First-principles data

A surface Al atom (bonded to 3 O, and to Cl of the adsorbate; 0.3 Å above the adsorbate-free surface's top heavy atom; one of 3 alike) beside intact adsorbed NbCl5 on bare α-Al2O3(0001) (coverage 0.73 per nm²) was studied in r2SCAN+rVV10 (remark: at best metastable, as a reacted form is lower), where its shortest bond length Al-O equals 1.70 Å, its longest bond length Al-O equals 1.80 Å and its bond length Al-Cl (to the adsorbate) equals 2.22 Å.